First-principles data

Q: What does LDA give for an In2S3 monolayer (α-In2Se3 prototype) (fixed-cell homogeneous polarization reversal path at a biaxial strain of -2%) (remark: not checked against measurements; rough)?
A: The barrier out of a deeper well on the path is 120 meV per 5-atom cell.